r²SCAN+rVV10 run on Nb3S4 (P63/m) finished: energy of formation = -1.31 eV/atom
PBEsol run on Ge₃LaV (P6₃/mmc) finished: energy of formation = -0.64 eV/atom
r²SCAN+rVV10 run on Li2Tl2SnTe4 (P42/mcm) finished: energy of formation = -0.54 eV/atom
r²SCAN+rVV10 run on Cd₂STe (P3m1) finished: energy of formation = -0.60 eV/atom
r2SCAN run on Cl₆TlW (Cm) finished: energy of formation = -1.12 eV/atom
r2SCAN run on LaThCo4 (Pmmm) finished: energy of formation = -0.03 eV/atom
r2SCAN run on MnO₈PdSr₄ (Cmmm) finished: energy of formation = -2.40 eV/atom
r2SCAN run on Cu₂GeS₂Te (Cc) finished: energy of formation = -0.27 eV/atom
r2SCAN run on K4ZnP2 (R-3m) finished: energy of formation = -0.53 eV/atom
r2SCAN run on Co₄NdTh (Pmmm) finished: energy of formation = -0.05 eV/atom
r2SCAN run on AgPbTb (P6₃mc) finished: energy of formation = -0.53 eV/atom
r2SCAN run on NTa₂ (P4₂/mnm) finished: energy of formation = -0.88 eV/atom; vs lab value: NTa2 (hexagonal): formation enthalpy = -64.7 kcal/mol (298 K)
HSE06 run on LaO₉Ta₃ (P2₁/m) finished: energy of formation = -3.01 eV/atom
r²SCANh run on PdBe7Sn8As16 (I-4) finished: energy of formation = -0.22 eV/atom
r2SCAN run on Mg4Zn12TeS15 (R3m) finished: energy of formation = -1.10 eV/atom
r2SCAN run on A15 SiW₃ (Pm3̄n) finished: energy of formation = -0.05 eV/atom
r²SCANh run on NaAg7Cd16Al8S32 (I-42m) finished: energy of formation = -0.93 eV/atom
r2SCAN run on Fe₃Sn (Pmmn) finished: energy of formation = 0.12 eV/atom
r²SCANh run on Nb₄O₄₈P₈S₃Sc₄Te (P1) finished: energy of formation = -2.51 eV/atom
r2SCAN run on Nd5Ge3C (P-31m) finished: energy of formation = -0.73 eV/atom
r²SCANh run on C₈HgMg₁₅ (F4̄3m) finished: energy of formation = 0.24 eV/atom
r2SCAN run on B₄Fe₂V (Immm) finished: energy of formation = -0.48 eV/atom
HSE06 run on GaMg₃N (Pm3̄m) finished: energy of formation = -0.36 eV/atom
HSE06 run on Al₅As₃S₃ (Pmm2) finished: energy of formation = -0.86 eV/atom